First-principles data

Compound & Space group & System & Theory & Remark & Result \\
\hline
amorphous SiO$_2$ with a surface OH density of 4.1 nm⁻² & - & band of the O-H stretch of hydrogen-bonded OH bonded to Si (the lower in wavenumber of 2 such; one mode per cell) at the reacting site before the step O-H* + SiH3(NiPr2) → O-SiH3* + HNiPr2, 1.5 nm² per periodic cell & rev-vdW-DF2 & such values missed their lab check in r2SCAN+rVV10; one small patch, and a learned potential made the glass & harmonic frequency 3373 cm-1 \\
diamond cubic Si & Fd$\bar{3}$m & S–N complex (S$_{\mathrm{Si}}$–N$_{\mathrm{i}}$), charge +1, Cs symmetry, local vibrational mode: the highest of 3 & r²SCAN & - & harmonic vibrational frequency 1046 cm-1; vibrational wavenumber in the harmonic approximation using a cell with 64 sites and a single k point 1057 cm-1; localised-mode wavenumber in the harmonic approximation for ¹⁵N rather than ¹⁴N on the defect's N site 1017 cm-1 \\
beta-Si$_3$N$_4$ & - & P–P complex (P$_{\mathrm{Si}}$–P$_{\mathrm{Si}}$), charge 0, Cs symmetry, local vibrational mode: the 2nd highest of 4, mostly of atoms other than the defect's P, in a phonon gap & RPBE at r²SCAN's lattice & its lab check passed, but had no case like this & harmonic vibrational frequency 833 cm-1 \\
monoclinic HfO$_2$ & - & Si–Sn complex (Si$_{\mathrm{Hf}}$–Sn$_{\mathrm{Hf}}$), charge -2, C1 symmetry, local vibrational mode: the highest of 3, mainly a stretch of O-Si & RPBE at r²SCAN's lattice & its lab check passed, but had no case like this; the structure may be metastable in r2SCAN & harmonic vibrational frequency 920 cm-1 \\